We ran r2SCAN on a neutral Hf vacancy in Ti3HfCN3 (R3m) (32-atom cell) and found that its density of states within about 0.4 eV of the Fermi energy is 0.312 states/eV per atom.
We ran RPBE on a Li-for-Au substitution (Li_Au) in W2AuAl5 (#123) (1 in 4) and found that its density of states within about 0.4 eV of the Fermi energy is 0.243 states/eV per atom.
When a N-for-S substitution (N_S) (4-fold site) in covellite cupric sulfide (16.7% N) is calculated with PBEsol, the density of states within about 0.4 eV of the Fermi energy is 0.357 states/eV per atom.
We ran r2SCAN+SOC on LiAg3 (#194) (under +3% of biaxial strain in the (0001) plane) and found that its density of states within about 0.4 eV of the Fermi energy is 0.277 states/eV per atom.
We ran r2SCAN on Ge4Si3C (#160) and found that its density of states within about 0.4 eV of the Fermi energy is 0.085 states/eV per atom.
When NbWTe4 (Pmn21) is calculated with PBE, the density of states within about 0.4 eV of the Fermi energy is 0.375 states/eV per atom.
When MnNiP (#189) is calculated with PBE, the density of states within about 0.4 eV of the Fermi energy is 0.647 states/eV per atom, the degree of spin polarisation around EF is -45.15 % and the highest spin moment of any atom is 2.308 Bohr magnetons.
When a Sc-for-W substitution (Sc_W) in WTaTe4 (#187) (25% Sc) is calculated with rev-vdW-DF2, the density of states within about 0.4 eV of the Fermi energy is 0.661 states/eV per atom.
When P substituting for S (site 4 of 4) in NbWMo2S8 (Pmm2) (1 in 16) is calculated with PBE+D3(BJ), the density of states within about 0.4 eV of the Fermi energy is 0.290 states/eV per atom.
We ran PBEsol on an Al-for-Si substitution (Al_Si) in La3Si2 (#127) (1 in 12) and found that its density of states within about 0.4 eV of the Fermi energy is 1.018 states/eV per atom.
When TiMoN2 (#187) is calculated with WC, the density of states within about 0.4 eV of the Fermi energy is 0.333 states/eV per atom.
We ran RPBE on Ta3Nb2VN6 (P3) and found that its density of states within about 0.4 eV of the Fermi energy is 0.182 states/eV per atom and its mixing energy relative to TaVN2 and TaNbN2 in the P-6 structure is 6.205 meV atom⁻¹.
When a neutral Pt-site vacancy (V_Pt) in PtInGa (#216) (24-atom cell) is calculated with PBEsol, the density of states within about 0.4 eV of the Fermi energy is 0.441 states/eV per atom.
We ran TPSS on a Zn-for-Co substitution (Zn_Co) in CoNiSi4 (#123) (1 in 4) and found that its density of states within about 0.4 eV of the Fermi energy is 0.257 states/eV per atom.
We ran PBE on ordered W0.5Mo0.5C (#25) and found that its density of states within about 0.4 eV of the Fermi energy is 0.193 states/eV per atom.
We ran LDA (VWN) on IrPt (#123) and found that its density of states within about 0.4 eV of the Fermi energy is 1.294 states/eV per atom, its direction-averaged Drude plasma frequency is 8.678 eV, its ħω_p,ab is 8.467 eV, its ħω_p,c is 9.084 eV, its bulk resistivity × MFP, directional mean is 3.936 10⁻¹⁶ Ω m² and its bulk resistivity × MFP, basal plane is 4.152 10⁻¹⁶ Ω m².
When N substituting for O (3-fold site) in monoclinic BaBiO3 (C2/m) (16.7% N) is calculated with revTPSS, the density of states within about 0.4 eV of the Fermi energy is 0.134 states/eV per atom.
We ran r2SCAN+D3(BJ) on Bi substituting for Ta in 1T-TaS2 (P-3m1) (25% Bi) and found that its density of states within about 0.4 eV of the Fermi energy is 0.330 states/eV per atom.
We ran r2SCAN on Sb substituting for Ge (10-fold site) in MoGe2 (Pnma) (12.5% Sb) and found that its density of states within about 0.4 eV of the Fermi energy is 0.194 states/eV per atom.
We ran PW91 on Ni2B (dinickel boride) (#140) and found that its density of states within about 0.4 eV of the Fermi energy is 0.639 states/eV per atom.
We ran r2SCAN on a Sc-for-Hf substitution (Sc_Hf) in D023 hafnium trialuminide (1 in 10) and found that its density of states within about 0.4 eV of the Fermi energy is 0.261 states/eV per atom.
We ran PBEsol on a P-for-O substitution (P_O) in BiRuO3 (#161) (16.7% P) (remark: doubtful: this method may have relaxed the cell to another structure than the given one) and found that its density of states within about 0.4 eV of the Fermi energy is 0.630 states/eV per atom.
When GaSiGe2 (#1) is calculated with optB86b-vdW, the density of states within about 0.4 eV of the Fermi energy is 0.370 states/eV per atom.
We ran r2SCAN on Ag2Ga (P-62m) and found that its density of states within about 0.4 eV of the Fermi energy is 0.295 states/eV per atom.